DFT results

r²SCAN run on B2 NiMn (space group Pm3̄m, No. 221), arsenic atom occupying a nickel lattice site, 1 in 16 finished: electronic density of states near the Fermi level (within about 0.4 eV) = 0.493 states/eV per atom, spin polarisation of the electronic states near the Fermi level = -37.56 %, total spin magnetic moment of the cell = 75.12 μB, largest local magnetic moment (spin contribution) = 3.861 μB